Measurements on unstrained SrO (phase not stated) find a band gap of 5.7 eV (indirect, approximate). HSE predicts that SrO (P6<sub>3</sub>/mmc) (under biaxial strain of +2% in the (11-20) plane) has a calculated band-gap energy of 4.40 eV.